r²SCAN+rVV10 gives hexagonal Ca10Bi3Sb3 in P-62m a mean Bader charge (Ca) of 1.31 e, a mean Bader charge (Bi) of -2.11 e and a mean Bader charge (Sb) of -2.16 e.
r2SCAN meta-GGA gives tetragonal LaNi2GeP in P4/nmm a mean Bader charge (La) of 1.54 e, a mean Bader charge (Ni) of -0.21 e, a mean Bader charge (Ge) of -0.22 e and a mean Bader charge (P) of -0.91 e.
r2SCAN meta-GGA predicts that trigonal Y3SnCN in P-3m1 has a mean Bader charge (Y) of 1.76 e, a mean Bader charge (Sn) of -1.11 e, a mean Bader charge (C) of -2.14 e and a mean Bader charge (N) of -2.03 e.
r2SCAN meta-GGA predicts that orthorhombic SrCu7Zn5 in Imm2 has a mean Bader charge (Sr) of 1.35 e, a mean Bader charge (Cu) of -0.17 e and a mean Bader charge (Zn) of -0.04 e.